crystal & space group & system & method & remark & result \\
\hline
PtCu5Al4 & P3m1 & -3.6% biaxial strain in the (0001) plane, other dimensions held & WC & - & density of states N(E) averaged over approximately EF ± 0.2 eV 0.282 states/eV per atom \\
Fe2CoB2 & P4/mbm & - & DFT (LDA) & doubtful: it relaxed to a cell whose proportions differ from the given one's by over 8% & density of states N(E) averaged over approximately EF ± 0.2 eV 0.996 states/eV per atom; spin polarisation near the Fermi level 1.82 %; Hill shear modulus 154.4 GPa; aggregate Young's modulus Y (VRH) 402.3 GPa; C11 474.3 GPa; C12 235.1 GPa \\
Si2H2Cl4 & P21/c & - & hybrid DFT (HSE06) & - & computed band-gap energy 5.78 eV \\
Zr₄NiPd₃P₄ & Fmm2 & - & rev-vdW-DF2 & - & density of states N(E) averaged over approximately EF ± 0.4 eV 0.562 states/eV per atom \\
Cs₂InF₅ & P4/mmm & biaxially strained by +1.5% in the (001) plane & GAM & - & mean atomic volume 25.6 Å³/atom \\
tungsten trisulfide (WS₃) & Pm3̄m & uniaxial [111] strain of -0.5% & rSCAN & doubtful: the k-mesh, or the interpolation on it, may be too coarse & mean atomic volume 25.3 Å³/atom \\
Ru₃Ga₂B₂ & Cmmm & uniaxial [001] strain of +1.2% & hybrid DFT (HSE06) & - & mean atomic volume 11.3 Å³/atom \\
C4H4N8 & P21/c & at 2 GPa & HISS & - & electron effective mass 1.35 m_0 \\
21H-silicon carbide & P3m1 & biaxially strained by -1.5% in the (0001) plane & EDIP (force field) & - & strain energy per atom 7.643 meV/atom; direction-averaged in-plane stress σip (positive for tension) -7.993 GPa \\
FrK₂Ag₃Sb₂ & R3̄m & - & hybrid DFT (HSE06) & - & computed minimum direct band gap 1.710 eV \\
YPd₅Al₄ & P4/mmm & uniaxial [100] strain of -0.75% & DFT (r2SCAN) & doubtful & density of states N(E) averaged over approximately EF ± 0.2 eV 0.373 states/eV per atom \\
MgInF5 & Immm & - & PET-MAD-S 1.6 (machine-learned potential) & - & bulk modulus 87 GPa \\